{"compound": "ScPd2Ga", "space_group": "Fm-3m", "system": "neutral Sc vacancy, Sc-rich", "method": "r²SCAN", "formation energy [eV]": 1.3}
{"compound": "Y5Mo2O12", "space_group": "C2", "system": "neutral Y vacancy, site 4c at 0.19 0.5 0.32, Y-rich", "method": "r2SCAN+U", "formation energy [eV]": 8.7}
{"compound": "aluminogermanate sodalite Li4Al3Ge3O12I", "system": "neutral oxygen vacancy, oxygen chemical potential at its upper limit", "method": "r²SCAN", "formation energy [eV]": 4.5}
{"compound": "CaAl2O4", "space_group": "P21/m, No. 11", "system": "neutral aluminum vacancy, Wyckoff position 2e at (0.84, 0.25, 0.89), Al-rich limit", "method": "r²SCAN", "formation energy [eV]": 12.2}
{"compound": "Gd7O12", "space_group": "R-3, No. 148", "system": "neutral gadolinium vacancy, under Gd-rich growth conditions, 3a site at x = 0, y = 0, z = 0", "method": "r²SCAN", "formation energy [eV]": 11.8}
{"compound": "LaNiP", "space_group": "P63/mmc, No. 194", "system": "neutral nickel vacancy, nickel chemical potential at its upper limit", "method": "r²SCAN", "formation energy [eV]": 0.7}
{"compound": "sulvanite-type Cu3VTe4", "space_group": "P-43m", "system": "neutral Te vacancy, Te-rich", "method": "r2SCAN+rVV10", "formation energy [eV]": 3.5}
{"compound": "trigonal Te", "space_group": "P3121, No. 152", "system": "neutral vacancy, tellurium chemical potential at its upper limit", "method": "r2SCAN+rVV10", "formation energy [eV]": 1.1, "experimental value": "Te (P3121): vacancy formation energy 0.8 eV (single crystal, approximate, from quenched-in acceptor concentration attributed to vacancies, quenching)"}
{"compound": "Ca4GdO(BO3)3", "space_group": "Cm, No. 8", "system": "neutral boron vacancy, under B-rich growth conditions, 2a site at x = 0.73, y = 0, z = 0.37", "method": "r²SCAN", "formation energy [eV]": 9.5}
{"compound": "SrLa2WO7", "space_group": "P21/c", "system": "neutral Sr vacancy, Sr-rich", "method": "r²SCAN", "formation energy [eV]": 8.4}
{"compound": "Ti4O5", "space_group": "I4/m, No. 87", "system": "neutral titanium vacancy, titanium chemical potential at its upper limit", "method": "r2SCAN+U", "formation energy [eV]": 1.1}
{"compound": "CsHgGeSe3", "space_group": "C2/m", "system": "neutral Se vacancy, site 4i at 0.34 0 0.14, Se-rich", "method": "r2SCAN+rVV10", "formation energy [eV]": 1.2}
{"compound": "M'-LuTaO4", "space_group": "P2/c", "system": "neutral Lu vacancy, Lu-rich", "method": "r²SCAN", "formation energy [eV]": 14.8}
{"compound": "filled skutterudite SrPt4Ge12", "system": "neutral platinum vacancy, platinum chemical potential at its upper limit", "method": "r²SCAN", "remark": "ends as Ge on Pt's site beside a vacancy of Ge", "formation energy [eV]": 2.4}
{"compound": "NbCo2B", "space_group": "P21/c, No. 14", "system": "neutral cobalt vacancy, Wyckoff position 4e at (0.28, 0.56, 0.85), Co-rich limit", "method": "r²SCAN", "formation energy [eV]": 2.0}
{"compound": "Hf6NiSb2", "space_group": "P-62m", "system": "neutral Ni vacancy, Ni-rich", "method": "r²SCAN", "formation energy [eV]": 2.2}
{"compound": "Y3Pd4", "space_group": "R-3", "system": "neutral Y vacancy, Y-rich", "method": "r²SCAN", "formation energy [eV]": 3.1}
{"compound": "Ti5CuSb3", "space_group": "P63/mcm, No. 193", "system": "neutral copper vacancy, copper chemical potential at its upper limit", "method": "r²SCAN", "formation energy [eV]": 0.8}
{"compound": "ordered Ba2AsBr0.75Cl0.25", "space_group": "R-3m, No. 166", "system": "neutral arsenic vacancy, under As-rich growth conditions, 3a site at x = 0, y = 0, z = 0", "method": "r2SCAN+rVV10", "formation energy [eV]": 3.6}
{"compound": "Mg4HgS5", "space_group": "R3m", "system": "neutral Hg vacancy, Hg-rich", "method": "r²SCAN", "formation energy [eV]": 2.3}
{"compound": "Ho3Pt2Ga9", "space_group": "Immm, No. 71", "system": "neutral platinum vacancy, platinum chemical potential at its upper limit", "method": "r²SCAN", "formation energy [eV]": 2.2}
{"compound": "In4GeSb2Te", "space_group": "I-42m, No. 121", "system": "neutral indium vacancy, indium chemical potential at its upper limit", "method": "r2SCAN+rVV10", "formation energy [eV]": 2.5}
{"compound": "KAlH4P4O14", "space_group": "P-1, No. 2", "system": "neutral potassium vacancy, potassium chemical potential at its upper limit", "method": "r2SCAN+rVV10", "formation energy [eV]": 6.6}
{"compound": "La3Mg2Au3Tl", "space_group": "Amm2, No. 38", "system": "neutral thallium vacancy, thallium chemical potential at its upper limit", "method": "r²SCAN", "formation energy [eV]": 1.4}